Computed values

MACE-MPA-0 (machine-learned potential) run on K2GaAlO4 (P2/m) finished: Hill-averaged shear modulus G_H = 64.22 GPa, isotropic Young's modulus in the Voigt–Reuss–Hill (VRH) scheme = 161.7 GPa, Poisson's ratio (Voigt–Reuss–Hill average) = 0.259, aggregate compressional wave velocity V_P = 6.919 km/s, polycrystalline shear wave velocity = 3.947 km/s, Debye temperature from elastic constants = 570.0 K
r2SCAN meta-GGA run on Al2GeSe (I-42d), +2% biaxial strain parallel to (001) finished: volume = 24.2 Å³/atom
SCAN run on Ti2Ni (I4/mmm) finished: heat of formation = -0.33 eV/atom; vs lab value: Ti2Ni (Fd-3m): formation enthalpy -20 kcal/mol (298 K)
r2SCAN meta-GGA run on TiNb5N6 (P-62m) finished: computed electronic band gap = 0.00 eV